Calculated properties

Ga dangling bond (backed by three N) with the Ga replaced by Si, near the interface of Si3N4 on the polar faces of GaN, 0.6 Å into the GaN from interface 1, the Ga face, (0001), of GaN against Si3N4 by HSE06 hybrid DFT (remark: one site in one model) => shortest interatomic distance from the Si atom to a bonded neighbour, N, charge state +2 1.706 angstrom, intrinsic atomic orbital charge, Si atom, q = +2 1.46 e